At the HSE06 level, interstitial H near the monoclinic ZrO2(001)/amorphous SiO2 interface (distance to interface 1 = 0.7 Å, in a-SiO2, CN(O) = 1 at q = +1, CN(Si) = 1 at q = -1) (remark: one site in one model; this method missed its lab check) shows an isotropic H-1 hyperfine coupling of the atom with the most spin (charge state 0) of 1403.8 MHz.